Computed values

MACE-MPA-0 (machine-learned potential) predicts that MnIrO4 (space group C2/m) (remark: doubtful: it includes the strain energy of another functional's geometry) has an energy relative to the P21 structure of 11.90 meV/atom.

PET-MAD-S 1.6 (machine-learned potential) gives As1 S2 (space group #194) (remark: doubtful: it includes the strain energy of another functional's geometry) an energy relative to the P21 structure of 454.6 meV/atom.

RPA@r2SCAN gives As1 F1 O1 (space group #62) (remark: doubtful: it includes the strain energy of another functional's geometry) an energy relative to the P21 structure of 66.27 meV/atom.

SevenNet-0+D3(BJ) (machine-learned potential) gives M'-YTaO4 (space group P2/c) an energy relative to the P21 structure of -87.30 meV/atom.